Relaxed structures from a DFT study of Li on Ga's site at the threading edge (a-type) dislocation in GaN (P63mc)

They can include metastable forms and reference structures, such as a clean host or a free molecule. Learned potentials proposed many of the starting structures, and made any amorphous part.

The defect in the perfect supercell (Ga335LiN336, net moment 2 μB), relaxed in r2SCAN:
672
Lattice="17.5099 -19.2996 0 20.6935 19.2996 0 0 0 10.3674" pbc="T T T"
Ga 15.913 -14.715 -0.001
Ga 19.105 -14.716 0.002
Ga 1.58 -0.926 0.005
Ga 6.372 1.843 -0.001
Ga 3.182 1.85 0.006
Ga 23.874 15.616 -0.001
Li 17.488 -17.458 0.059
N 15.916 -14.703 1.946
N 19.105 -14.703 1.948
N 22.288 -14.704 1.949
N 11.141 -11.947 1.948
N 14.324 -11.947 1.948
N 17.51 -11.948 1.946
N 20.695 -11.947 1.949
N 23.878 -11.947 1.95
N 9.55 -9.191 1.949
N 12.733 -9.191 1.949
N 15.918 -9.191 1.949
N 19.101 -9.191 1.949
N 22.286 -9.191 1.949
N 25.47 -9.191 1.949
N 7.958 -6.434 1.95
N 11.142 -6.434 1.949
N 14.326 -6.434 1.949
N 17.509 -6.434 1.949
N 20.693 -6.434 1.949
N 23.877 -6.434 1.949
N 27.061 -6.434 1.949
N 30.244 -6.434 1.949
N 6.367 -3.677 1.95
N 9.55 -3.677 1.95
N 12.734 -3.677 1.949
N 15.918 -3.677 1.949
N 19.101 -3.677 1.949
N 22.285 -3.677 1.949
N 25.469 -3.677 1.949
N 28.653 -3.677 1.949
N 31.836 -3.677 1.948
N 1.593 -0.924 1.95
N 4.776 -0.92 1.948
N 7.959 -0.92 1.95
N 11.142 -0.92 1.95
N 14.326 -0.92 1.95
N 17.509 -0.92 1.949
N 20.693 -0.92 1.949
N 23.877 -0.92 1.949
N 27.061 -0.92 1.949
N 30.244 -0.92 1.948
N 33.428 -0.92 1.946
N 36.611 -0.924 1.946
N 9.551 1.837 1.95
N 12.735 1.837 1.95
N 15.918 1.837 1.949
N 19.101 1.837 1.949
N 22.285 1.837 1.949
N 25.468 1.837 1.949
N 28.652 1.837 1.948
N 31.834 1.838 1.948
N 35.017 1.838 1.945
N 7.96 4.595 1.95
N 11.143 4.594 1.95
N 14.326 4.594 1.95
N 17.51 4.594 1.949
N 20.693 4.593 1.949
N 23.876 4.594 1.949
N 27.059 4.594 1.949
N 30.242 4.595 1.948
N 33.425 4.596 1.947
N 9.552 7.352 1.95
N 12.735 7.351 1.949
N 15.918 7.351 1.949
N 19.101 7.351 1.949
N 22.285 7.351 1.949
N 25.468 7.351 1.949
N 28.651 7.352 1.949
N 11.143 10.109 1.949
N 14.326 10.108 1.949
N 17.509 10.107 1.949
N 20.693 10.107 1.949
N 23.877 10.108 1.949
N 27.06 10.108 1.949
N 15.918 12.865 1.949
N 19.101 12.864 1.949
N 22.285 12.864 1.949
N 25.468 12.865 1.95
N 17.51 15.621 1.949
N 20.693 15.619 1.948
N 23.877 15.62 1.95
N 17.514 -17.463 1.994
N 3.188 1.839 1.95
N 6.369 1.838 1.95
Ga 17.51 -15.656 2.569
Ga 14.327 -15.626 2.582
Ga 20.692 -15.624 2.586
Ga 12.733 -12.868 2.587
Ga 15.919 -12.871 2.584
Ga 19.1 -12.87 2.585
Ga 22.286 -12.867 2.588
Ga 11.142 -10.11 2.587
Ga 14.326 -10.111 2.588
Ga 17.509 -10.112 2.587
Ga 20.693 -10.11 2.588
Ga 23.877 -10.11 2.588
Ga 27.061 -10.11 2.588
Ga 9.55 -7.353 2.588
Ga 12.734 -7.353 2.588
Ga 15.918 -7.354 2.588
Ga 19.101 -7.354 2.588
Ga 22.285 -7.353 2.588
Ga 25.469 -7.353 2.588
Ga 28.653 -7.353 2.588
Ga 4.775 -4.596 2.589
Ga 7.958 -4.596 2.588
Ga 11.142 -4.596 2.588
Ga 14.326 -4.596 2.588
Ga 17.509 -4.597 2.588
Ga 20.693 -4.596 2.588
Ga 23.877 -4.596 2.588
Ga 27.061 -4.596 2.588
Ga 30.245 -4.595 2.587
Ga 3.182 -1.837 2.587
Ga 6.366 -1.838 2.588
Ga 9.55 -1.839 2.588
Ga 12.734 -1.839 2.588
Ga 15.918 -1.839 2.588
Ga 19.101 -1.84 2.588
Ga 22.285 -1.839 2.588
Ga 25.469 -1.839 2.587
Ga 28.653 -1.839 2.587
Ga 31.838 -1.838 2.586
Ga 35.022 -1.836 2.584
Ga 1.566 0.933 2.573
Ga 4.773 0.918 2.587
Ga 7.959 0.918 2.589
Ga 11.143 0.918 2.588
Ga 14.326 0.918 2.588
Ga 17.51 0.918 2.588
Ga 20.693 0.918 2.588
Ga 23.877 0.918 2.588
Ga 27.06 0.918 2.587
Ga 30.244 0.918 2.587
Ga 33.432 0.919 2.583
Ga 36.639 0.934 2.567
Ga 6.367 3.676 2.589
Ga 9.551 3.675 2.588
Ga 12.735 3.675 2.588
Ga 15.918 3.675 2.588
Ga 19.101 3.674 2.588
Ga 22.285 3.675 2.588
Ga 25.468 3.675 2.588
Ga 28.652 3.675 2.587
Ga 31.836 3.676 2.587
Ga 7.96 6.433 2.588
Ga 11.143 6.433 2.588
Ga 14.326 6.432 2.588
Ga 17.51 6.432 2.588
Ga 20.693 6.431 2.588
Ga 23.876 6.432 2.588
Ga 27.06 6.432 2.588
Ga 30.243 6.433 2.587
Ga 12.734 9.189 2.588
Ga 15.918 9.189 2.588
Ga 19.101 9.188 2.588
Ga 22.285 9.188 2.588
Ga 25.468 9.189 2.588
Ga 28.652 9.189 2.588
Ga 14.326 11.947 2.588
Ga 17.509 11.946 2.588
Ga 20.693 11.945 2.588
Ga 23.877 11.946 2.588
Ga 27.06 11.946 2.588
Ga 15.918 14.704 2.588
Ga 19.102 14.703 2.588
Ga 22.284 14.703 2.588
Ga 20.692 17.462 2.584
N 14.323 -15.622 4.533
N 17.51 -15.612 4.541
N 20.697 -15.623 4.537
N 12.733 -12.866 4.54
N 15.916 -12.863 4.537
N 19.103 -12.863 4.538
N 22.286 -12.866 4.541
N 11.141 -10.109 4.541
N 14.325 -10.109 4.541
N 17.509 -10.11 4.54
N 20.694 -10.109 4.541
N 23.878 -10.109 4.541
N 27.061 -10.11 4.541
N 9.55 -7.353 4.541
N 12.734 -7.353 4.541
N 15.918 -7.353 4.541
N 19.101 -7.353 4.541
N 22.285 -7.353 4.541
N 25.469 -7.353 4.541
N 28.653 -7.353 4.541
N 4.776 -4.597 4.542
N 7.959 -4.596 4.542
N 11.142 -4.596 4.541
N 14.326 -4.596 4.541
N 17.509 -4.596 4.541
N 20.693 -4.596 4.541
N 23.877 -4.596 4.541
N 27.061 -4.596 4.541
N 30.244 -4.596 4.541
N 3.186 -1.843 4.54
N 6.367 -1.839 4.542
N 9.551 -1.839 4.542
N 12.734 -1.839 4.541
N 15.918 -1.839 4.541
N 19.101 -1.839 4.541
N 22.285 -1.839 4.541
N 25.469 -1.839 4.541
N 28.652 -1.839 4.54
N 31.836 -1.839 4.54
N 35.017 -1.842 4.537
N 1.603 0.912 4.544
N 4.78 0.917 4.54
N 7.96 0.918 4.542
N 11.143 0.918 4.542
N 14.326 0.918 4.541
N 17.51 0.918 4.541
N 20.693 0.918 4.541
N 23.877 0.918 4.541
N 27.06 0.918 4.541
N 30.243 0.918 4.54
N 33.424 0.918 4.536
N 36.601 0.913 4.539
N 6.369 3.676 4.542
N 9.552 3.675 4.542
N 12.735 3.675 4.541
N 15.918 3.675 4.541
N 19.101 3.674 4.541
N 22.285 3.675 4.541
N 25.468 3.675 4.541
N 28.651 3.675 4.54
N 31.834 3.676 4.54
N 7.96 6.433 4.542
N 11.143 6.432 4.541
N 14.326 6.432 4.541
N 17.509 6.432 4.541
N 20.693 6.431 4.541
N 23.876 6.432 4.541
N 27.06 6.432 4.541
N 30.243 6.433 4.54
N 12.734 9.189 4.541
N 15.918 9.189 4.541
N 19.101 9.188 4.541
N 22.285 9.188 4.541
N 25.468 9.189 4.541
N 28.652 9.19 4.541
N 14.326 11.946 4.541
N 17.509 11.945 4.541
N 20.693 11.945 4.541
N 23.877 11.945 4.541
N 27.06 11.946 4.541
N 15.917 14.702 4.541
N 19.101 14.702 4.541
N 22.285 14.702 4.541
N 20.694 17.457 4.535
Ga 17.509 -17.462 5.146
Ga 15.918 -14.706 5.169
Ga 19.1 -14.706 5.17
Ga 22.285 -14.705 5.178
Ga 17.509 -11.95 5.178
Ga 11.142 -11.948 5.179
Ga 14.326 -11.949 5.178
Ga 20.693 -11.948 5.179
Ga 23.878 -11.948 5.18
Ga 9.55 -9.191 5.179
Ga 12.734 -9.191 5.179
Ga 15.918 -9.192 5.179
Ga 19.101 -9.192 5.179
Ga 22.285 -9.191 5.18
Ga 25.469 -9.191 5.18
Ga 7.958 -6.434 5.18
Ga 11.142 -6.434 5.18
Ga 14.326 -6.435 5.179
Ga 17.509 -6.435 5.179
Ga 20.693 -6.435 5.18
Ga 23.877 -6.434 5.18
Ga 27.061 -6.434 5.179
Ga 30.245 -6.434 5.179
Ga 6.366 -3.677 5.18
Ga 9.55 -3.677 5.18
Ga 12.734 -3.677 5.18
Ga 15.918 -3.678 5.18
Ga 19.101 -3.678 5.18
Ga 22.285 -3.677 5.179
Ga 25.469 -3.677 5.179
Ga 28.653 -3.677 5.179
Ga 31.837 -3.676 5.179
Ga 1.592 -0.92 5.171
Ga 4.774 -0.919 5.179
Ga 7.958 -0.92 5.18
Ga 11.142 -0.92 5.18
Ga 14.326 -0.92 5.18
Ga 17.51 -0.92 5.18
Ga 20.693 -0.92 5.18
Ga 23.877 -0.92 5.179
Ga 27.061 -0.92 5.179
Ga 30.245 -0.92 5.178
Ga 33.429 -0.919 5.177
Ga 36.611 -0.919 5.169
Ga 3.183 1.837 5.171
Ga 6.367 1.837 5.179
Ga 9.551 1.837 5.18
Ga 12.735 1.837 5.18
Ga 15.918 1.837 5.18
Ga 19.101 1.837 5.18
Ga 22.285 1.837 5.179
Ga 25.468 1.837 5.179
Ga 28.652 1.837 5.179
Ga 31.836 1.837 5.177
Ga 35.02 1.837 5.168
Ga 7.96 4.595 5.18
Ga 11.143 4.594 5.18
Ga 14.326 4.594 5.18
Ga 17.51 4.594 5.18
Ga 20.693 4.593 5.18
Ga 23.876 4.594 5.179
Ga 27.06 4.594 5.179
Ga 30.243 4.594 5.178
Ga 33.428 4.594 5.176
Ga 9.551 7.352 5.18
Ga 12.735 7.351 5.18
Ga 15.918 7.351 5.18
Ga 19.101 7.351 5.18
Ga 22.285 7.351 5.18
Ga 25.468 7.351 5.179
Ga 28.651 7.351 5.179
Ga 11.143 10.109 5.18
Ga 14.326 10.108 5.18
Ga 17.51 10.108 5.18
Ga 20.693 10.107 5.18
Ga 23.876 10.108 5.18
Ga 27.06 10.108 5.18
Ga 15.918 12.865 5.179
Ga 19.101 12.865 5.179
Ga 22.285 12.865 5.179
Ga 25.468 12.865 5.18
Ga 17.51 15.623 5.178
Ga 20.693 15.623 5.178
Ga 23.877 15.622 5.179
N 17.508 -17.462 7.114
N 15.91 -14.703 7.119
N 19.109 -14.704 7.121
N 22.288 -14.704 7.132
N 17.509 -11.95 7.132
N 11.141 -11.947 7.132
N 14.325 -11.948 7.131
N 20.694 -11.948 7.133
N 23.878 -11.947 7.133
N 9.55 -9.19 7.133
N 12.734 -9.191 7.133
N 15.918 -9.192 7.133
N 19.101 -9.192 7.133
N 22.285 -9.191 7.133
N 25.469 -9.191 7.133
N 7.958 -6.434 7.133
N 11.142 -6.434 7.133
N 14.326 -6.435 7.133
N 17.509 -6.435 7.133
N 20.693 -6.435 7.133
N 23.877 -6.434 7.133
N 27.061 -6.434 7.133
N 30.245 -6.434 7.133
N 6.366 -3.676 7.133
N 9.55 -3.677 7.133
N 12.734 -3.677 7.133
N 15.918 -3.678 7.133
N 19.101 -3.678 7.133
N 22.285 -3.677 7.133
N 25.469 -3.677 7.133
N 28.653 -3.677 7.133
N 31.836 -3.676 7.132
N 1.589 -0.927 7.123
N 4.773 -0.919 7.134
N 7.958 -0.92 7.134
N 11.142 -0.92 7.133
N 14.326 -0.92 7.133
N 17.509 -0.921 7.133
N 20.693 -0.921 7.133
N 23.877 -0.92 7.133
N 27.061 -0.92 7.133
N 30.245 -0.92 7.132
N 33.429 -0.919 7.131
N 36.614 -0.927 7.12
N 3.188 1.843 7.123
N 6.367 1.838 7.133
N 9.551 1.837 7.134
N 12.734 1.837 7.133
N 15.918 1.837 7.133
N 19.101 1.837 7.133
N 22.285 1.837 7.133
N 25.468 1.837 7.133
N 28.652 1.837 7.132
N 31.835 1.838 7.131
N 35.014 1.843 7.118
N 7.96 4.595 7.133
N 11.143 4.594 7.133
N 14.326 4.594 7.133
N 17.51 4.594 7.133
N 20.693 4.593 7.133
N 23.876 4.594 7.133
N 27.059 4.594 7.133
N 30.242 4.595 7.132
N 33.424 4.597 7.13
N 9.552 7.352 7.133
N 12.735 7.351 7.133
N 15.918 7.351 7.133
N 19.101 7.351 7.133
N 22.285 7.351 7.133
N 25.468 7.351 7.133
N 28.651 7.352 7.133
N 11.143 10.109 7.133
N 14.326 10.108 7.133
N 17.509 10.107 7.133
N 20.693 10.107 7.133
N 23.877 10.108 7.133
N 27.06 10.109 7.133
N 15.918 12.865 7.133
N 19.101 12.864 7.133
N 22.285 12.864 7.133
N 25.468 12.865 7.133
N 17.51 15.622 7.132
N 20.693 15.619 7.131
N 23.876 15.622 7.133
Ga 14.324 -15.624 7.765
Ga 17.508 -15.625 7.758
Ga 20.694 -15.623 7.768
Ga 12.733 -12.867 7.769
Ga 15.917 -12.872 7.769
Ga 19.101 -12.872 7.77
Ga 22.286 -12.867 7.771
Ga 11.142 -10.11 7.771
Ga 14.326 -10.111 7.77
Ga 17.509 -10.113 7.77
Ga 20.693 -10.111 7.771
Ga 23.877 -10.11 7.771
Ga 27.061 -10.11 7.772
Ga 9.55 -7.353 7.771
Ga 12.734 -7.353 7.771
Ga 15.918 -7.354 7.771
Ga 19.101 -7.354 7.771
Ga 22.285 -7.353 7.771
Ga 25.469 -7.353 7.771
Ga 28.653 -7.352 7.771
Ga 4.774 -4.595 7.771
Ga 7.958 -4.595 7.772
Ga 11.142 -4.596 7.771
Ga 14.326 -4.597 7.771
Ga 17.509 -4.597 7.771
Ga 20.693 -4.597 7.771
Ga 23.877 -4.596 7.771
Ga 27.061 -4.596 7.771
Ga 30.245 -4.595 7.771
Ga 3.179 -1.836 7.77
Ga 6.365 -1.838 7.771
Ga 9.55 -1.839 7.772
Ga 12.734 -1.839 7.772
Ga 15.918 -1.84 7.771
Ga 19.101 -1.84 7.771
Ga 22.285 -1.839 7.771
Ga 25.469 -1.839 7.771
Ga 28.653 -1.838 7.771
Ga 31.838 -1.837 7.769
Ga 35.024 -1.836 7.769
Ga 1.587 0.92 7.753
Ga 4.771 0.921 7.77
Ga 7.958 0.918 7.771
Ga 11.142 0.918 7.772
Ga 14.326 0.918 7.772
Ga 17.51 0.917 7.771
Ga 20.693 0.918 7.771
Ga 23.877 0.918 7.771
Ga 27.061 0.918 7.771
Ga 30.245 0.919 7.77
Ga 33.432 0.921 7.768
Ga 36.61 0.919 7.76
Ga 6.368 3.676 7.771
Ga 9.551 3.675 7.772
Ga 12.735 3.675 7.772
Ga 15.918 3.675 7.772
Ga 19.101 3.674 7.771
Ga 22.285 3.675 7.771
Ga 25.468 3.675 7.771
Ga 28.652 3.675 7.771
Ga 31.835 3.676 7.769
Ga 7.96 6.433 7.771
Ga 11.143 6.433 7.772
Ga 14.326 6.432 7.772
Ga 17.51 6.432 7.771
Ga 20.693 6.431 7.771
Ga 23.876 6.432 7.771
Ga 27.06 6.432 7.771
Ga 30.243 6.433 7.771
Ga 12.735 9.19 7.771
Ga 15.918 9.189 7.771
Ga 19.101 9.189 7.771
Ga 22.285 9.188 7.771
Ga 25.468 9.189 7.771
Ga 28.652 9.19 7.771
Ga 14.326 11.947 7.771
Ga 17.509 11.946 7.771
Ga 20.693 11.945 7.771
Ga 23.877 11.946 7.771
Ga 27.06 11.947 7.771
Ga 15.919 14.705 7.77
Ga 19.101 14.703 7.77
Ga 22.285 14.703 7.771
Ga 20.692 17.46 7.767
N 14.318 -15.62 9.719
N 20.701 -15.619 9.722
N 17.509 -15.507 9.666
N 12.73 -12.865 9.723
N 15.912 -12.861 9.722
N 19.106 -12.862 9.723
N 22.289 -12.865 9.724
N 11.141 -10.109 9.724
N 14.325 -10.109 9.724
N 17.509 -10.112 9.724
N 20.694 -10.11 9.724
N 23.878 -10.109 9.725
N 27.061 -10.109 9.725
N 9.55 -7.352 9.725
N 12.734 -7.353 9.725
N 15.918 -7.354 9.725
N 19.101 -7.354 9.725
N 22.285 -7.353 9.725
N 25.469 -7.352 9.725
N 28.653 -7.352 9.725
N 4.775 -4.596 9.725
N 7.958 -4.595 9.725
N 11.142 -4.596 9.725
N 14.326 -4.597 9.725
N 17.509 -4.597 9.725
N 20.693 -4.597 9.725
N 23.877 -4.596 9.725
N 27.061 -4.595 9.725
N 30.245 -4.595 9.724
N 3.186 -1.846 9.724
N 6.365 -1.838 9.725
N 9.55 -1.839 9.725
N 12.734 -1.839 9.725
N 15.918 -1.84 9.725
N 19.101 -1.84 9.725
N 22.285 -1.839 9.725
N 25.469 -1.839 9.725
N 28.653 -1.838 9.724
N 31.837 -1.838 9.723
N 35.018 -1.846 9.722
N 1.705 0.853 9.665
N 4.782 0.92 9.724
N 7.959 0.918 9.725
N 11.142 0.918 9.725
N 14.326 0.918 9.725
N 17.509 0.917 9.725
N 20.693 0.917 9.725
N 23.877 0.918 9.725
N 27.06 0.918 9.724
N 30.243 0.918 9.723
N 33.419 0.92 9.722
N 36.514 0.862 9.666
N 6.371 3.677 9.725
N 9.552 3.675 9.725
N 12.735 3.675 9.725
N 15.918 3.675 9.725
N 19.101 3.674 9.725
N 22.285 3.675 9.725
N 25.468 3.675 9.725
N 28.65 3.675 9.724
N 31.832 3.678 9.723
N 7.961 6.434 9.725
N 11.143 6.432 9.725
N 14.326 6.432 9.725
N 17.509 6.431 9.725
N 20.693 6.431 9.725
N 23.876 6.432 9.725
N 27.059 6.432 9.725
N 30.242 6.434 9.724
N 12.735 9.19 9.725
N 15.918 9.189 9.725
N 19.101 9.188 9.725
N 22.285 9.188 9.725
N 25.468 9.189 9.725
N 28.651 9.19 9.725
N 14.326 11.947 9.725
N 17.509 11.945 9.725
N 20.693 11.944 9.725
N 23.877 11.945 9.725
N 27.06 11.947 9.725
N 15.918 14.703 9.724
N 19.101 14.699 9.723
N 22.285 14.699 9.724
N 20.693 17.451 9.721
Ga 22.29 -14.702 10.364
Ga 17.509 -11.953 10.362
Ga 11.139 -11.947 10.363
Ga 14.319 -11.948 10.365
Ga 20.699 -11.948 10.366
Ga 23.88 -11.947 10.364
Ga 9.549 -9.19 10.363
Ga 12.732 -9.191 10.363
Ga 15.918 -9.193 10.363
Ga 19.101 -9.193 10.363
Ga 22.286 -9.191 10.364
Ga 25.47 -9.19 10.364
Ga 7.958 -6.433 10.364
Ga 11.142 -6.434 10.363
Ga 14.326 -6.435 10.363
Ga 17.509 -6.435 10.363
Ga 20.693 -6.435 10.363
Ga 23.877 -6.434 10.363
Ga 27.061 -6.433 10.363
Ga 30.245 -6.433 10.363
Ga 6.366 -3.676 10.364
Ga 9.55 -3.677 10.364
Ga 12.734 -3.677 10.363
Ga 15.918 -3.678 10.363
Ga 19.101 -3.678 10.363
Ga 22.285 -3.677 10.363
Ga 25.469 -3.677 10.363
Ga 28.653 -3.676 10.363
Ga 31.837 -3.676 10.363
Ga 4.772 -0.918 10.364
Ga 7.958 -0.919 10.364
Ga 11.142 -0.92 10.364
Ga 14.326 -0.921 10.363
Ga 17.509 -0.921 10.363
Ga 20.693 -0.921 10.363
Ga 23.877 -0.92 10.363
Ga 27.061 -0.92 10.363
Ga 30.246 -0.919 10.363
Ga 33.432 -0.917 10.36
Ga 36.622 -0.915 10.366
Ga 9.552 1.838 10.364
Ga 12.734 1.837 10.364
Ga 15.918 1.837 10.363
Ga 19.101 1.836 10.363
Ga 22.285 1.837 10.363
Ga 25.468 1.837 10.363
Ga 28.651 1.838 10.363
Ga 31.832 1.842 10.364
Ga 35.028 1.844 10.364
Ga 7.961 4.596 10.364
Ga 11.144 4.595 10.364
Ga 14.326 4.594 10.364
Ga 17.51 4.594 10.363
Ga 20.693 4.593 10.363
Ga 23.876 4.594 10.363
Ga 27.059 4.594 10.363
Ga 30.242 4.596 10.363
Ga 33.424 4.596 10.362
Ga 9.552 7.352 10.364
Ga 12.735 7.351 10.363
Ga 15.918 7.351 10.363
Ga 19.101 7.35 10.363
Ga 22.285 7.35 10.363
Ga 25.468 7.351 10.363
Ga 28.651 7.352 10.363
Ga 11.143 10.109 10.363
Ga 14.326 10.108 10.363
Ga 17.509 10.107 10.363
Ga 20.693 10.107 10.363
Ga 23.876 10.107 10.364
Ga 27.06 10.108 10.363
Ga 15.918 12.864 10.363
Ga 19.101 12.863 10.363
Ga 22.284 12.863 10.364
Ga 25.468 12.864 10.364
Ga 17.512 15.618 10.365
Ga 20.692 15.617 10.363
